According to DFT-r2SCAN, the Al8Cr4Tb(100) surface (I4/mmm, tetragonal) (terminated by Al over Al and 4 Cr) has an E_vac − E_F of 4.57 eV. At the r2SCAN with HSE06 band edges level, Mg vacancy in Mg2ZnSe2S (Cmc21) shows an emission linewidth at 300 K for electron capture by the -1 charge state of 0.39 eV. At the DFT-r2SCAN level, a neutral aluminum monovacancy in Al2CaSiO6 (Cc, monoclinic) (Wyckoff position 4a at (0.01, 0.41, 0.52), Al-rich limit) shows an unrelaxed defect formation energy of 14.79 eV and a change in total magnetic moment of 3 μ_B. According to r2SCAN+rVV10 with HSE06 band edges, bromine on the selenium site in Al2SrSe4 (Cccm, orthorhombic) (8l Wyckoff site, x = 0.24, y = 0.92, z = 0) (remark: further charges may be stable) has a zero-phonon line energy E_ZPL for capture of a hole by the defect with charge -1 of 2.77 eV, a Franck-Condon shift d_FC for capture of a hole by a center of charge -1 of 1.44 eV, a mean phonon energy of the q → q + 1 hole-capture transition with q = -1 of 23 meV, a lower bound on the Huang–Rhys factor S for hole capture in charge state -1 of 63.0, a crossing-point barrier for nonradiative multiphonon hole capture by the center in charge state -1 of 0.30 eV and a photoluminescence peak energy for radiative recombination of a valence-band hole with the defect in charge state -1 of 1.32 eV. At the DD-RSH-CAM level, chlorine on the sulfur site in tetragonal SiS2 shows an ε(+1/0) − E_v of 3.04 eV, an E_c − ε(+1/0) of 1.86 eV, an ε(0/-1) − E_v of 3.47 eV and an E_c − ε(0/-1) of 1.44 eV. According to DFT-HSE06, germanium on the phosphorus site in BaSi2P2 (P4_2mc, tetragonal) has an ε(0/-1) − E_v of 0.59 eV and an E_c − ε(0/-1) of 0.75 eV. According to r2SCAN on a learned potential's paths, vacancy-mediated zinc self-diffusion in InZn2TiHf (Amm2, orthorhombic) (path: the easiest) has an activation barrier for hopping of 0.71 eV. According to DFT-HSE06, the magnesium–magnesium complex (Mg_Sc–Mg_Sc) in bixbyite Sc2O3 (remark: shallow levels aren't counted) has a lowest stable net charge of -2 e. At the r2SCAN with HSE06 band edges level, Zr on Hf's site in K2HfH6 (P-62m) (remark: further charges may be stable) shows an ε(0/-1) − E_v of 4.81 eV and an E_c − ε(0/-1) of 0.07 eV. At the DFT-r2SCAN level, the BiPd3(010) surface (Pmma, orthorhombic) (terminated by half a layer of PdBi over 2 Pd) shows an outward relaxation of surface Pd atoms relative to the slab center of -0.30 Å and an outward relaxation of surface Bi atoms relative to the slab center of -0.17 Å. At the DFT-r2SCAN level, the lanthanum–sulfur complex (La_Hf–S_O) in monoclinic HfO2 (P2_1/c, monoclinic) (remark: a level of La_Hf–S_O may be missing) shows a pairing energy for La_Hf′ + S_O•• -> (La_Hf-S_O)• (> 0 is attractive) of 0.99 eV and a pairing energy for La_Hf′ + S_O× -> (La_Hf-S_O)′ (> 0 is attractive) of 0.42 eV. At the DFT-HSE06 level, a germanium monovacancy in AlAgGe2O6 (C2/c, monoclinic) (remark: further charges may be stable) shows an ε(-2/-3) − E_v of 1.89 eV and an E_c − ε(-2/-3) of 1.35 eV.